DFT results

TiN(111), with a full layer of O in the places of the next N, and H on one O in three versus methylated amorphous SiO2 (a model of SiOCH), with 2.8 Si-CH3 and 1.4 OH per nm², initial uptake of bis(ethylcyclopentadienyl)ruthenium with no inhibitor, p_precursor = 10 Pa by transition-state theory on optB88-vdW//r2SCAN+rVV10 (no better than guessing on published processes) (remark: r2SCAN+rVV10 missed its lab check on sticking probabilities; first steps on ideal surfaces, not a film's selectivity; one patch of a glass that a learned potential made; the slab may have a lower form; this approach missed its lab check on selectivity; uptake on SiOCH may be too high; uptake on oxidised TiN is rough) -> log10 of the uptake rate ratio, surface-oxidized TiN versus SiOCH, 250 °C 3.9, log10 of the uptake rate ratio, surface-oxidized TiN versus SiOCH, 350 °C 2.5